First-principles data

Within r2SCAN, W4GeSi7 in P4mm is found to have a formation energy of -0.25 eV per atom.
Within SevenNet-l3i5+D3(BJ) (machine-learned potential), BeCdHg3S5 in R3m is found to have a formation energy of -0.40 eV per atom.
Within r2SCAN+D3(BJ), orthorhombic B1 Ga3 P3 Sb1 in Amm2 is found to have a formation energy of -0.28 eV per atom.
Within LDA, cubic Pb5 Sn3 in P-43m is found to have a formation energy of 0.15 eV per atom.
monoclinic C1 Ca1 O3 in C2/m was studied in SevenNet-0 (machine-learned potential), where its formation energy equals -2.27 eV per atom. In experiments on C1 Ca1 O3 (calcite, R-3c), the formation enthalpy is -1206.9 kJ/mol, or -2.5018 eV/atom (298 K).
Within PBEsol, ZrAuAl2 in P4/mmm is found to have a formation energy of -0.61 eV per atom.
MgCdHg2Te4 in I-42m was studied in LDA, where its formation energy equals -0.36 eV per atom.
ZnAl2O4 spinel was studied in r2SCAN, where its formation energy equals -2.90 eV per atom. Experiment gives ZnAl2O4 (Fd-3m) a formation enthalpy of -2071.1 kJ/mol, or -3.0665 eV/atom (cubic, 298 K).
Within HSE06, BiFeO3 in R-3c is found to have a formation energy of -1.30 eV per atom.
Within PBEsol, tetragonal La1 Si1 Ta1 in P4/nmm is found to have a formation energy of -0.54 eV per atom.
Within HSE06, tetragonal Cs1 K1 Mg4 P4 Rb2 in I4mm is found to have a formation energy of -0.71 eV per atom.
Within MACE-MPA-0 (machine-learned potential), In3Al2P2As3 in R3m is found to have a formation energy of -0.32 eV per atom.